Mn3ReH2 [P-3m1] by DFT (PBE) -> formation energy 0.00 eV per atom
sodium fluoborate [P3121] by DFT (PBE) -> formation energy -2.94 eV per atom; vs measured: NaBF4 (Cmcm): formation enthalpy = -1774 kJ/mol (single crystal, 298 K)
VLiO2 [Cmc21] by r2SCAN+U -> formation energy -2.44 eV per atom
VZnO2 [R-3m] by r2SCAN meta-GGA -> formation energy -1.85 eV per atom